First-principles data

formula; symmetry; theory; ΔE_mix vs. C2/m Rb₂BaCd₂Se₄ and C2/m Rb₂BaCd₂S₄ [meV per atom]
Rb₂BaCd₂Se₂S₂; Cm, monoclinic; DFT (PBEsol); 2.374